DFT results

Calculations on the (11-20) surface of KRuTeO6 (space group P312) (10.4 Å film) with SevenNet-0 (machine-learned potential) (remark: not the ground state) yield a surface energy σ of 0.49 J/m^2.
With HSE06 hybrid DFT, we obtain for a (1 0 0) slab of KAuBr₃ (space group C2/m, No. 12) (16.2 Å film) (remark: doubtful: it includes the strain energy of another functional's geometry) a surface energy σ of 0.12 J/m^2.